Relaxed structures from a DFT study of these cases:
- an O vacancy with added 2 H near the interface of amorphous La2O3 on amorphous SiO2
- an O vacancy near the interface of amorphous La2O3 on amorphous SiO2

They can include metastable forms and reference structures, such as a clean host or a free molecule. Learned potentials proposed many of the starting structures, and made any amorphous part.

A periodic cell (H2La36O123Si35, charge +2), relaxed in r2SCAN:
196
Lattice="11 0 0 0 11 0 0 0 26.0342" pbc="T T T"
Si 1.341 3.943 0.04
La 4.888 10.454 0.085
O 5.682 8.103 0.265
O 0.927 8.253 0.369
La 1.325 0.919 0.467
O 7.388 10.88 0.604
O 9.965 0.457 0.814
La 8.699 3.014 0.766
O 2.705 3.388 0.805
O 0.097 3.312 0.864
La 10.306 6.487 0.914
O 3 10.492 1.088
La 2.793 7.036 1.37
O 6.089 3.268 1.53
O 8.767 4.995 2.182
O 5.37 10.538 2.448
La 7.251 8.976 2.459
O 0.888 6.097 2.593
O 9.529 8.321 2.585
O 8.6 2.05 2.842
La 6.47 5.3 2.829
O 1.303 0.974 2.933
O 4.111 5.741 2.901
La 10.061 0.046 3.27
La 2.735 3.832 3.292
La 6.357 1.513 3.418
O 2.692 8.291 3.385
La 3.121 10.604 3.471
O 6.417 7.482 4.029
O 4.083 2.231 4.105
La 9.672 3.909 4.177
La 0.228 7.591 4.212
O 7.923 10.279 4.347
O 6.984 4.006 4.58
O 1.024 3.658 4.851
La 4.027 7.155 4.942
O 0.378 9.885 4.904
O 10.132 1.662 5.027
O 3.609 4.936 5.592
O 10.039 5.776 5.626
La 1.267 1.5 5.728
O 6.272 1.345 5.782
O 3.058 10.675 5.963
O 1.831 7.359 6.1
La 7.441 8.514 6.053
La 5.318 3.437 6.164
La 8.46 0.985 6.425
La 1.464 5.108 6.732
O 5.293 8.148 6.851
La 1.346 9.446 7.051
O 8.754 3.054 7.597
O 7.417 10.283 7.643
La 4.899 10.576 7.619
O 1.562 2.749 7.699
La 8.84 5.573 7.736
O 10.593 0.177 7.758
O 8.893 7.894 7.784
O 6.289 4.93 8.073
O 5.043 1.997 8.312
O 10.943 5.167 8.581
O 2.841 9.969 8.653
O 2.937 5.378 8.848
La 4.88 6.759 8.971
La 10.61 2.72 9.13
La 9.307 9.786 9.133
La 7.035 2.949 9.25
La 3.201 2.938 9.364
O 5.214 9.074 9.791
O 8.889 1.323 10.076
O 8.615 4.514 10.138
La 1.182 6.037 10.39
O 0.142 8.473 10.51
O 1.183 3.636 10.735
La 2.916 9.787 10.844
O 2.686 1.202 10.931
O 6.168 6.51 11.13
O 3.203 7.267 11.141
O 8.538 9.777 11.441
O 6.615 2.51 11.62
O 4.218 3.813 11.584
La 6.401 8.801 11.642
La 8.046 5.294 12.084
La 8.499 1.075 12.209
O 4.907 10.541 12.361
Si 5.44 3.203 12.48
La 2.069 2.566 12.552
La 10.335 8.664 12.607
O 10.691 6.172 12.668
La 4.264 6.097 12.753
O 0.007 1.492 13.059
O 1.569 9.711 13.074
O 6.027 4.449 13.329
O 1.995 4.988 13.274
O 4.695 2.06 13.418
O 8.846 3.286 13.357
O 8.236 7.54 13.404
Si 4.809 0.446 13.661
Si 0.624 5.589 13.851
O 5.71 7.704 13.918
O 9.554 10.625 14.079
Si 10.713 0.653 14.382
O 3.426 0.157 14.465
O 6.186 0.234 14.547
Si 2.142 10.162 14.493
Si 7.161 7.709 14.596
Si 9.509 3.509 14.758
O 10.784 4.489 14.769
O 1.004 6.815 14.911
O 0.976 0.082 15.232
O 10.084 1.996 15.387
O 3.601 6.328 15.445
O 2.6 8.859 15.353
O 7.396 9.055 15.501
O 7.434 6.493 15.707
Si 2.288 7.335 15.737
O 8.36 3.975 15.85
Si 6.705 10.453 15.87
Si 7.244 5.043 16.3
H 10.074 1.816 16.375
O 5.67 4.668 16.362
O 7.773 0.411 16.664
Si 4.239 5.408 16.663
O 5.439 10.245 16.854
O 3.058 4.364 17.026
O 2.118 7.299 17.351
O 0.727 3.188 17.759
O 9.848 1.449 17.912
O 4.52 6.416 17.905
Si 8.22 1.141 18.008
O 7.804 5.14 18.006
O 7.551 2.622 18.21
Si 2.243 3.619 18.211
Si 3.338 7.437 18.423
Si 5.147 9.928 18.405
O 3.135 2.322 18.533
H 7.537 5.932 18.501
O 3.906 8.923 18.513
Si 10.579 2.671 18.792
Si 8.413 3.763 18.984
O 6.507 9.252 19.035
O 4.743 0.294 19.173
O 7.942 0.382 19.376
O 1.921 4.559 19.49
Si 3.631 1.331 19.713
O 2.834 6.974 19.853
Si 7.577 9.956 20.041
O 0.224 2.199 20.191
O 2.321 0.552 20.254
O 8.988 9.195 20.275
O 7.885 4.122 20.44
Si 2.498 5.59 20.602
O 4.304 2.255 20.854
Si 1.015 1.044 21.091
O 3.866 4.912 21.111
O 0.289 8.245 21.239
O 10.946 10.852 21.165
Si 10.206 9.434 21.364
O 6.771 10.213 21.398
Si 4.395 3.559 21.803
O 1.462 5.981 21.785
Si 7.52 3.817 22.016
O 5.922 3.828 22.193
Si 1.301 7.536 22.302
O 2.821 8.149 22.258
O 1.577 1.628 22.483
O 8.07 2.359 22.463
O 8.143 5.027 22.839
O 9.5 9.46 22.797
Si 6.257 10.155 22.907
O 3.54 3.319 23.149
O 4.706 9.753 23.088
Si 3.84 8.423 23.469
O 6.35 0.623 23.572
Si 2.439 2.229 23.746
O 4.891 7.25 23.803
O 0.782 7.815 23.797
O 7.123 9.094 23.756
Si 7.567 1.681 23.875
O 8.929 7.169 24.015
Si 8.698 8.744 23.98
Si 8.281 5.704 24.306
O 8.783 0.861 24.57
O 1.361 3.066 24.635
O 0.931 10.389 24.742
O 3.325 1.346 24.761
O 3.017 8.712 24.847
O 7.009 2.796 24.861
O 6.82 5.952 24.994
Si 1.31 8.88 24.982
O 9.206 4.939 25.328
Si 5.485 6.846 25.291
O 9.133 9.325 25.419
La 4.859 3.514 25.716
O 1.342 5.522 25.916
Si 8.82 10.865 25.902
O 4.48 5.789 25.972

A periodic cell (H2La36O123Si35, charge +2), relaxed in r2SCAN:
196
Lattice="11 0 0 0 11 0 0 0 26.0342" pbc="T T T"
Si 1.359 3.944 0.034
La 4.896 10.429 0.113
O 5.678 8.08 0.24
O 0.921 8.259 0.352
La 1.329 0.908 0.488
O 7.397 10.841 0.594
O 9.974 0.434 0.805
La 8.703 3.018 0.77
O 0.103 3.289 0.816
O 2.709 3.377 0.81
La 10.308 6.488 0.925
O 2.995 10.464 1.093
La 2.802 7.035 1.376
O 6.14 3.271 1.532
O 8.782 4.984 2.183
O 5.372 10.53 2.45
La 7.257 8.965 2.486
O 0.898 6.096 2.588
O 9.527 8.296 2.572
O 8.616 2.042 2.828
O 1.298 0.963 2.916
La 6.491 5.298 2.864
O 4.125 5.727 2.883
La 10.061 0.039 3.28
La 2.739 3.821 3.322
La 6.372 1.5 3.442
O 2.713 8.284 3.388
La 3.115 10.608 3.493
O 6.423 7.47 4.049
O 4.099 2.205 4.069
La 9.669 3.893 4.205
La 0.226 7.574 4.224
O 7.919 10.274 4.345
O 7.003 3.995 4.596
O 1.02 3.635 4.873
La 4.03 7.143 4.95
O 0.378 9.864 4.894
O 10.115 1.645 5.035
O 3.61 4.912 5.576
O 10.04 5.774 5.625
O 6.282 1.353 5.786
La 1.239 1.483 5.789
O 3.036 10.68 5.974
O 1.837 7.341 6.093
La 7.432 8.522 6.089
La 5.329 3.436 6.196
La 8.461 0.986 6.465
La 1.464 5.097 6.754
O 5.277 8.151 6.854
La 1.335 9.421 7.061
O 8.745 3.064 7.596
O 10.602 0.169 7.735
O 1.542 2.753 7.726
La 8.825 5.573 7.749
O 7.403 10.281 7.662
La 4.879 10.563 7.661
O 8.895 7.899 7.802
O 6.279 4.922 8.069
O 5.031 1.999 8.32
O 10.933 5.188 8.589
O 2.814 9.953 8.659
O 2.924 5.372 8.849
La 4.857 6.761 8.993
La 10.591 2.749 9.168
La 9.322 9.793 9.164
La 7.028 2.941 9.277
La 3.188 2.934 9.398
O 5.194 9.085 9.782
O 8.883 1.322 10.067
O 8.608 4.512 10.129
La 1.163 6.05 10.413
O 0.16 8.539 10.53
O 1.162 3.65 10.747
O 2.647 1.202 10.939
La 2.848 9.784 10.867
O 6.137 6.519 11.126
O 3.186 7.263 11.118
O 8.519 9.779 11.442
O 6.596 2.497 11.634
O 4.206 3.809 11.593
La 6.374 8.82 11.64
La 8.049 5.299 12.097
La 8.526 1.095 12.24
O 4.855 10.526 12.388
Si 5.424 3.196 12.495
La 2.012 2.554 12.58
La 4.242 6.088 12.738
O 10.658 6.194 12.651
La 10.311 8.71 12.65
O 0.005 1.436 13.054
O 1.567 9.682 13.089
O 8.854 3.328 13.293
O 6.01 4.448 13.342
O 1.955 5.004 13.257
O 4.67 2.058 13.431
O 8.201 7.537 13.392
Si 4.767 0.442 13.682
Si 0.573 5.587 13.839
O 5.667 7.7 13.905
O 9.52 10.643 14.085
O 3.381 0.174 14.489
Si 10.626 0.736 14.473
Si 2.088 10.181 14.513
O 6.145 0.232 14.573
Si 7.12 7.7 14.576
Si 9.511 3.428 14.734
O 10.744 4.495 14.752
O 0.959 6.826 14.895
O 0.921 0.079 15.246
O 10.004 2.006 15.368
O 3.55 6.318 15.429
O 2.564 8.874 15.378
O 7.366 9.033 15.487
O 7.374 6.492 15.697
Si 2.242 7.344 15.715
O 8.303 3.967 15.768
Si 6.698 10.434 15.868
Si 7.203 5.015 16.216
O 5.625 4.654 16.342
Si 4.227 5.439 16.644
O 7.802 0.335 16.667
O 5.437 10.216 16.87
O 3.053 4.417 17.114
O 2.082 7.283 17.335
O 0.774 3.12 17.751
O 4.531 6.472 17.86
Si 8.245 1.061 18.006
O 7.782 5.101 17.957
O 7.601 2.568 18.133
O 9.877 1.246 18.174
Si 2.269 3.58 18.226
H 7.559 5.913 18.439
Si 3.308 7.434 18.388
Si 5.133 9.875 18.406
O 3.167 2.284 18.518
O 3.846 8.926 18.538
Si 10.531 2.634 18.642
Si 8.41 3.744 18.885
O 6.463 9.151 19.049
O 4.753 0.244 19.197
O 7.773 0.351 19.356
O 1.873 4.404 19.608
Si 3.658 1.294 19.701
O 2.796 6.889 19.792
Si 7.524 9.911 20.024
O 2.314 0.53 20.225
O 8.983 9.217 20.227
O 0.293 2.33 20.251
O 8.005 4.062 20.39
H 0.778 3.169 20.45
Si 2.489 5.56 20.62
O 4.277 2.231 20.854
O 3.86 4.896 21.124
O 10.899 10.907 21.126
Si 1.079 0.963 21.155
O 0.301 8.297 21.215
Si 10.175 9.448 21.332
O 6.751 10.128 21.4
Si 4.434 3.541 21.789
O 1.431 5.987 21.769
Si 7.581 3.79 21.964
O 5.977 3.81 22.067
O 2.819 8.14 22.229
Si 1.29 7.554 22.285
O 8.115 2.338 22.446
O 1.634 1.627 22.488
O 8.177 5.005 22.798
O 9.472 9.479 22.76
Si 6.242 10.149 22.908
O 4.687 9.76 23.084
O 3.616 3.291 23.154
O 6.351 0.637 23.519
Si 3.833 8.419 23.453
Si 2.505 2.23 23.779
O 4.888 7.248 23.767
O 0.764 7.828 23.772
O 7.112 9.114 23.784
Si 7.576 1.674 23.859
O 8.906 7.172 23.934
Si 8.689 8.748 23.959
Si 8.282 5.703 24.267
O 8.777 0.842 24.563
O 1.412 3.088 24.607
O 0.952 10.397 24.704
O 3.363 1.328 24.782
O 7.014 2.798 24.828
O 3.006 8.691 24.826
O 6.809 5.938 24.93
Si 1.306 8.885 24.97
O 9.204 4.963 25.307
Si 5.479 6.832 25.258
O 9.163 9.311 25.39
La 4.884 3.511 25.764
O 1.35 5.521 25.912
O 4.468 5.778 25.93
Si 8.828 10.843 25.896

A periodic cell (H2La36O123Si35, charge +2), relaxed in r2SCAN:
196
Lattice="11 0 0 0 11 0 0 0 26.0342" pbc="T T T"
Si 1.354 3.942 0.036
La 4.907 10.411 0.121
O 5.71 8.063 0.233
O 0.922 8.252 0.382
La 1.337 0.912 0.489
O 7.415 10.806 0.623
O 9.993 0.395 0.811
La 8.708 3.01 0.759
O 0.102 3.303 0.836
O 2.708 3.381 0.808
La 10.304 6.473 0.909
O 3.004 10.48 1.1
La 2.805 7.003 1.37
O 6.129 3.24 1.535
O 8.769 4.979 2.169
La 7.261 8.935 2.478
O 5.372 10.503 2.459
O 0.896 6.072 2.58
O 9.529 8.28 2.569
O 8.62 2.031 2.818
La 6.475 5.273 2.848
O 1.313 0.981 2.928
O 4.114 5.704 2.896
La 10.065 0.028 3.275
La 2.724 3.796 3.315
La 6.378 1.477 3.427
O 2.716 8.265 3.378
La 3.104 10.589 3.496
O 4.119 2.217 4.082
O 6.418 7.447 4.05
La 9.664 3.884 4.188
La 0.232 7.564 4.201
O 7.93 10.257 4.343
O 7.007 3.98 4.588
O 1.009 3.624 4.873
La 4.028 7.121 4.945
O 0.413 9.86 4.863
O 10.107 1.634 5.029
O 3.594 4.898 5.585
O 10.042 5.763 5.618
O 6.281 1.329 5.779
La 1.227 1.474 5.79
O 3.034 10.69 5.989
O 1.832 7.33 6.078
La 7.423 8.518 6.077
La 5.312 3.409 6.163
La 8.458 0.979 6.458
La 1.447 5.095 6.741
O 5.272 8.146 6.857
La 1.333 9.404 7.049
O 8.745 3.064 7.583
O 10.597 0.133 7.707
O 1.521 2.756 7.732
La 8.814 5.569 7.721
O 7.395 10.274 7.662
La 4.872 10.554 7.661
O 8.89 7.891 7.786
O 6.267 4.924 8.069
O 5.012 1.995 8.303
O 10.919 5.194 8.587
O 2.821 9.868 8.658
O 2.913 5.392 8.855
La 4.853 6.768 8.987
La 9.31 9.784 9.145
La 10.583 2.777 9.176
La 7.015 2.942 9.241
La 3.181 2.949 9.38
O 5.196 9.088 9.807
O 8.889 1.315 10.044
O 8.596 4.502 10.119
La 1.156 6.063 10.403
O 0.162 8.535 10.53
O 1.166 3.663 10.755
O 2.637 1.189 10.904
La 2.85 9.774 10.869
O 6.123 6.523 11.118
O 3.168 7.256 11.182
O 8.509 9.787 11.428
O 6.558 2.441 11.584
O 4.171 3.779 11.595
La 6.364 8.812 11.665
La 8.016 5.335 12.061
La 8.501 1.081 12.194
Si 5.416 3.166 12.462
O 4.842 10.493 12.454
La 2.032 2.534 12.566
La 10.319 8.72 12.637
O 10.677 6.204 12.65
La 4.228 6.056 12.776
O 10.965 1.541 13.098
O 1.541 9.778 13.086
O 8.809 3.35 13.255
O 6.016 4.427 13.272
O 8.214 7.579 13.337
O 4.691 2.043 13.439
O 1.922 4.945 13.36
Si 4.77 0.435 13.732
Si 0.55 5.605 13.87
O 5.705 7.595 13.941
O 9.514 10.665 14.06
O 3.37 0.211 14.531
Si 10.597 0.764 14.476
Si 2.063 10.236 14.524
O 6.144 0.224 14.633
Si 7.175 7.658 14.568
Si 9.514 3.417 14.654
O 10.623 4.572 14.797
O 0.924 6.852 14.914
O 0.896 0.14 15.257
O 9.92 2.025 15.383
O 2.512 8.914 15.37
O 3.509 6.378 15.46
O 7.365 8.991 15.489
O 7.584 6.423 15.607
O 8.112 3.829 15.738
Si 2.198 7.391 15.741
Si 6.71 10.388 15.905
H 7.931 3.049 16.322
O 5.632 4.817 16.388
Si 7.225 5.14 16.442
O 7.852 0.255 16.7
Si 4.202 5.53 16.692
O 5.449 10.179 16.905
O 3.047 4.477 17.146
O 2.028 7.368 17.359
O 0.768 3.145 17.773
O 4.473 6.574 17.895
Si 8.305 1.013 18.027
O 7.681 2.538 17.99
O 7.853 5.072 17.952
O 9.926 1.232 18.211
Si 2.259 3.617 18.244
Si 3.245 7.512 18.429
O 3.17 2.325 18.51
Si 5.114 9.903 18.452
O 3.791 9.002 18.6
Si 10.515 2.666 18.67
Si 8.378 3.794 18.834
O 6.428 9.19 19.119
O 4.76 0.305 19.194
O 7.777 0.38 19.388
O 1.873 4.425 19.635
Si 3.653 1.341 19.7
O 2.727 6.932 19.816
Si 7.511 9.941 20.069
O 2.313 0.566 20.218
O 0.285 2.35 20.281
O 8.966 9.243 20.263
O 7.939 3.892 20.365
H 0.751 3.19 20.501
Si 2.473 5.589 20.642
O 4.256 2.283 20.857
O 3.859 4.95 21.145
O 10.908 10.91 21.131
Si 1.076 0.98 21.154
O 0.288 8.302 21.243
Si 10.171 9.461 21.351
O 6.754 10.21 21.447
Si 4.417 3.584 21.803
O 1.414 5.987 21.802
Si 7.559 3.729 21.95
O 5.957 3.816 22.124
Si 1.27 7.553 22.313
O 2.8 8.136 22.259
O 1.629 1.624 22.498
O 8.057 2.271 22.465
O 8.209 4.935 22.768
O 9.481 9.499 22.788
Si 6.236 10.131 22.948
O 4.683 9.731 23.111
O 3.58 3.325 23.159
Si 3.822 8.395 23.478
O 6.327 0.588 23.637
Si 2.493 2.239 23.779
O 4.865 7.214 23.785
O 0.751 7.825 23.805
O 7.114 9.062 23.772
Si 7.562 1.639 23.897
O 8.924 7.142 23.879
Si 8.695 8.717 23.951
Si 8.3 5.671 24.221
O 8.779 0.817 24.59
O 1.388 3.072 24.62
O 0.958 10.39 24.73
O 3.364 1.345 24.78
O 7.025 2.779 24.862
O 6.827 5.924 24.883
O 3.004 8.671 24.858
Si 1.305 8.877 24.997
O 9.214 4.951 25.286
Si 5.506 6.81 25.256
O 9.153 9.267 25.396
La 4.885 3.483 25.751
O 1.355 5.519 25.899
Si 8.839 10.805 25.91
O 4.52 5.754 25.967

A periodic cell (H2La36O123Si35), relaxed in r2SCAN:
196
Lattice="11 0 0 0 11 0 0 0 26.0342" pbc="T T T"
Si 1.39 3.896 0.068
La 4.881 10.431 0.072
O 5.742 8.084 0.236
O 0.964 8.192 0.322
La 1.328 0.85 0.451
O 7.397 10.833 0.637
O 9.977 0.375 0.846
La 8.714 2.977 0.806
O 0.125 3.223 0.824
O 2.736 3.366 0.88
La 10.323 6.469 0.929
O 2.993 10.407 1.096
La 2.809 7.034 1.396
O 6.141 3.279 1.578
O 8.803 4.969 2.233
La 7.24 8.984 2.479
O 5.361 10.553 2.458
O 0.909 6.099 2.615
O 9.519 8.295 2.589
La 6.482 5.319 2.836
O 1.291 0.935 2.922
O 8.605 2.034 2.876
O 4.117 5.729 2.935
La 10.06 0.04 3.306
La 2.704 3.839 3.349
La 6.348 1.516 3.444
O 2.704 8.287 3.41
La 3.105 10.61 3.493
O 4.083 2.243 4.117
O 6.396 7.496 4.054
La 0.203 7.574 4.238
La 9.619 3.902 4.26
O 7.898 10.282 4.363
O 6.983 4.046 4.595
O 0.986 3.648 4.908
O 0.352 9.85 4.922
La 4.01 7.153 4.973
O 10.112 1.644 5.059
O 3.56 4.93 5.614
O 10.025 5.806 5.65
O 6.282 1.396 5.794
La 1.219 1.505 5.837
O 3.011 10.695 5.974
O 1.817 7.362 6.119
La 7.391 8.569 6.087
La 5.298 3.469 6.183
La 8.45 1.019 6.489
La 1.424 5.13 6.788
O 5.234 8.2 6.866
La 1.308 9.44 7.079
O 8.73 3.134 7.557
O 10.578 0.168 7.712
O 7.361 10.321 7.669
La 4.839 10.603 7.677
O 1.465 2.799 7.766
La 8.79 5.634 7.76
O 8.87 7.951 7.786
O 6.253 4.984 8.058
O 4.968 2.058 8.298
O 10.895 5.271 8.627
O 2.749 10.103 8.679
O 2.886 5.423 8.871
La 4.82 6.813 9.027
La 10.531 2.858 9.225
La 6.985 2.995 9.236
La 9.296 9.833 9.163
La 3.131 2.963 9.424
O 5.119 9.164 9.779
O 8.821 1.384 10.02
O 8.559 4.544 10.118
La 1.154 6.121 10.464
O 0.114 8.603 10.512
O 1.11 3.723 10.773
La 2.813 9.872 10.888
O 2.592 1.28 10.994
O 6.119 6.618 11.087
O 3.173 7.326 11.145
O 8.465 9.86 11.41
O 6.453 2.458 11.539
O 4.098 3.873 11.568
La 6.323 8.899 11.657
La 8.006 5.412 12.091
La 8.434 1.171 12.205
Si 5.344 3.238 12.414
O 4.812 10.612 12.401
La 1.955 2.658 12.633
La 10.245 8.8 12.649
O 10.611 6.324 12.65
La 4.209 6.157 12.807
O 10.937 1.523 12.991
O 1.503 9.751 13.065
O 8.809 3.397 13.195
O 5.995 4.508 13.164
O 1.892 5.143 13.226
O 8.133 7.656 13.325
O 4.601 2.147 13.415
Si 4.702 0.531 13.698
Si 0.514 5.708 13.851
O 5.629 7.79 13.878
O 9.435 10.754 14.025
Si 10.552 0.834 14.409
O 3.291 0.265 14.459
Si 2.01 10.256 14.497
O 6.047 0.335 14.617
Si 7.089 7.789 14.569
Si 9.393 3.561 14.673
O 10.681 4.564 14.674
O 0.861 6.914 14.949
O 0.833 0.175 15.183
O 9.918 2.116 15.296
O 3.403 6.37 15.409
O 2.467 8.955 15.363
O 7.36 9.17 15.397
O 8.19 4.091 15.635
O 7.359 6.579 15.62
Si 2.163 7.43 15.77
Si 6.642 10.517 15.896
O 5.511 4.767 16.005
Si 7.113 5.13 16.271
Si 4.129 5.398 16.555
O 7.667 0.463 16.73
H 9.722 2.211 16.918
O 5.396 10.132 16.86
O 3.046 4.272 16.977
O 2.089 7.431 17.39
O 1.012 2.662 17.643
O 4.453 6.404 17.782
O 9.501 2.049 17.877
O 7.315 5.095 17.874
Si 7.968 1.4 18.017
O 6.905 2.583 18.141
Si 2.3 3.454 18.184
Si 3.352 7.413 18.432
Si 5.249 9.867 18.444
Si 0.345 1.318 18.455
O 3.373 2.368 18.736
O 4.04 8.838 18.681
Si 6.465 4.035 18.86
O 6.684 9.331 19.022
O 4.917 0.26 19.191
O 8.033 0.565 19.389
O 1.828 4.489 19.355
Si 3.848 1.279 19.825
O 2.856 6.839 19.83
Si 7.711 10.114 20.013
O 0.486 1.921 20.075
H 8.952 3.802 20.193
O 9.134 9.387 20.268
O 2.611 0.416 20.407
O 8.021 3.9 20.436
Si 2.429 5.442 20.512
O 4.549 2.096 21.039
Si 1.244 0.941 21.136
O 3.723 4.695 21.105
O 0.291 8.145 21.214
Si 10.316 9.421 21.395
O 6.897 10.302 21.399
O 0.234 10.73 21.428
O 1.432 5.88 21.728
Si 4.503 3.504 21.824
Si 7.59 3.748 22.031
O 6.005 3.971 22.156
Si 1.32 7.432 22.247
O 2.846 8.035 22.214
O 1.762 1.643 22.509
O 8.011 2.265 22.53
O 9.555 9.373 22.809
O 8.291 4.908 22.878
Si 6.305 10.096 22.859
O 4.754 9.659 22.959
O 3.764 3.257 23.26
Si 3.868 8.363 23.402
O 6.349 0.5 23.674
O 7.15 8.991 23.683
Si 2.589 2.206 23.784
O 4.899 7.191 23.801
O 0.833 7.739 23.759
Si 7.538 1.599 23.941
Si 8.721 8.677 23.967
O 8.968 7.103 24.057
Si 8.316 5.639 24.322
O 8.792 0.821 24.619
O 1.502 3.058 24.654
O 0.933 10.329 24.735
O 3.399 1.288 24.844
O 3.053 8.712 24.778
O 6.982 2.709 24.934
O 6.824 5.884 24.949
Si 1.343 8.82 24.93
Si 5.516 6.817 25.28
O 9.201 4.902 25.402
O 9.11 9.269 25.421
La 4.877 3.508 25.774
Si 8.825 10.803 25.928
O 1.362 5.477 25.968
O 4.519 5.788 26.02

A periodic cell (H2La36O123Si35), relaxed in r2SCAN:
196
Lattice="11 0 0 0 11 0 0 0 26.0342" pbc="T T T"
Si 1.415 3.868 0.061
La 4.896 10.396 0.109
O 5.742 8.049 0.219
O 0.958 8.153 0.316
La 1.347 0.826 0.512
O 7.423 10.78 0.659
La 8.734 2.957 0.8
O 0.14 3.193 0.801
O 10.006 0.303 0.866
O 2.752 3.377 0.905
La 10.333 6.428 0.916
O 2.991 10.339 1.127
La 2.819 6.993 1.385
O 6.186 3.249 1.592
O 8.824 4.937 2.227
La 7.263 8.933 2.475
O 5.375 10.511 2.478
O 0.929 6.049 2.599
O 9.533 8.252 2.591
O 8.641 2 2.865
La 6.517 5.275 2.871
O 4.15 5.697 2.92
O 1.319 0.917 2.954
La 10.07 -0.001 3.324
La 2.735 3.807 3.365
O 2.712 8.237 3.413
La 6.388 1.464 3.455
La 3.12 10.558 3.512
O 4.151 2.237 4.117
O 6.423 7.453 4.063
La 0.233 7.531 4.23
La 9.655 3.861 4.256
O 7.914 10.252 4.347
O 7.038 3.994 4.619
O 1.012 3.601 4.922
O 0.379 9.806 4.923
La 4.036 7.116 4.971
O 10.116 1.607 5.072
O 3.588 4.895 5.607
O 10.063 5.767 5.643
O 6.295 1.335 5.809
La 1.221 1.462 5.865
O 3.031 10.667 5.971
O 1.845 7.325 6.118
La 7.414 8.547 6.081
La 5.322 3.425 6.179
La 8.467 1.007 6.523
La 1.448 5.094 6.79
O 5.252 8.18 6.855
La 1.336 9.396 7.082
O 8.754 3.12 7.565
O 10.609 0.139 7.7
O 7.386 10.284 7.671
La 4.871 10.586 7.661
O 1.478 2.772 7.783
La 8.819 5.61 7.75
O 8.911 7.927 7.757
O 6.282 4.974 8.051
O 4.992 2.043 8.293
O 10.918 5.245 8.625
O 2.774 10.095 8.668
O 2.911 5.399 8.861
La 4.846 6.789 9.019
La 7.002 2.997 9.245
La 9.33 9.794 9.151
La 10.546 2.843 9.251
La 3.155 2.947 9.424
O 5.144 9.138 9.768
O 8.815 1.363 10.002
O 8.592 4.524 10.132
La 1.173 6.109 10.454
O 0.121 8.541 10.48
O 1.14 3.703 10.772
La 2.89 9.862 10.87
O 2.639 1.265 10.999
O 6.151 6.588 11.082
O 3.201 7.308 11.127
O 8.503 9.826 11.39
O 6.473 2.47 11.537
O 4.111 3.867 11.575
La 6.371 8.863 11.644
La 8.041 5.379 12.115
La 8.43 1.137 12.19
O 4.908 10.632 12.345
Si 5.362 3.237 12.419
La 1.967 2.633 12.625
O 10.611 6.283 12.626
La 10.278 8.768 12.63
La 4.228 6.148 12.794
O 10.934 1.465 12.88
O 1.566 9.697 13.023
O 8.822 3.35 13.21
O 6.009 4.506 13.173
O 1.894 5.112 13.231
O 8.16 7.667 13.337
O 4.631 2.137 13.415
Si 4.774 0.519 13.662
Si 0.508 5.676 13.838
O 5.652 7.796 13.867
O 9.481 10.706 14.003
Si 10.587 0.814 14.33
O 3.376 0.197 14.417
Si 2.066 10.234 14.443
O 6.123 0.327 14.575
Si 7.107 7.791 14.576
Si 9.406 3.51 14.695
O 10.665 4.558 14.68
O 0.849 6.913 14.907
O 0.913 0.211 15.079
O 10.009 2.075 15.248
O 3.41 6.405 15.355
O 2.448 8.959 15.375
O 7.355 9.155 15.446
O 8.177 4.044 15.626
O 7.372 6.548 15.593
Si 2.144 7.426 15.734
Si 6.677 10.543 15.898
O 5.494 4.771 15.982
Si 7.114 5.102 16.247
Si 4.145 5.467 16.518
O 7.702 0.502 16.712
O 5.394 10.232 16.846
O 2.997 4.427 16.999
O 2.062 7.387 17.356
O 0.795 3.042 17.596
O 4.497 6.503 17.71
Si 10.898 1.636 17.751
O 7.288 5.085 17.853
Si 7.925 1.484 17.996
O 9.365 2.24 17.977
O 6.759 2.584 18.098
Si 2.222 3.561 18.129
Si 3.344 7.443 18.371
Si 5.165 9.935 18.414
O 3.206 2.335 18.494
O 3.943 8.906 18.594
Si 6.41 4.047 18.832
O 6.566 9.373 19.043
O 4.74 0.289 19.182
O 7.905 0.607 19.36
O 1.877 4.425 19.492
Si 3.649 1.347 19.691
O 2.898 6.838 19.773
Si 7.619 10.166 20
H 8.869 3.429 20.111
O 9.049 9.433 20.246
O 2.331 0.601 20.252
O 8.017 3.79 20.403
H 0.835 3.171 20.534
Si 2.46 5.513 20.56
O 0.357 2.371 20.785
O 4.309 2.224 20.88
O 0.309 8.32 21.181
Si 1.166 1.049 21.296
O 3.72 4.832 21.284
O 0.031 10.922 21.336
Si 10.241 9.525 21.36
O 6.84 10.348 21.407
O 1.372 5.993 21.671
Si 4.466 3.518 21.818
Si 7.599 3.672 21.997
O 6.006 3.853 22.099
Si 1.287 7.538 22.215
O 2.833 8.088 22.194
O 8.042 2.211 22.541
O 1.94 1.313 22.696
O 8.259 4.86 22.841
O 9.527 9.41 22.793
Si 6.285 10.108 22.875
O 4.731 9.688 22.992
O 3.808 3.158 23.268
Si 3.853 8.377 23.4
O 6.357 0.496 23.715
O 0.797 7.796 23.731
O 7.134 8.983 23.664
O 4.884 7.199 23.772
Si 2.692 2.102 23.879
Si 8.707 8.662 23.933
Si 7.562 1.58 23.962
O 8.942 7.083 23.963
Si 8.301 5.619 24.273
O 8.808 0.8 24.655
O 1.569 2.981 24.671
O 3.034 8.692 24.779
O 0.939 10.337 24.78
O 7.018 2.709 24.939
O 6.807 5.866 24.9
Si 1.332 8.821 24.943
O 3.527 1.283 24.994
Si 5.504 6.798 25.246
O 9.186 4.907 25.372
O 9.11 9.225 25.396
La 4.916 3.491 25.806
O 1.36 5.444 25.924
Si 8.848 10.755 25.941
O 4.499 5.769 25.971
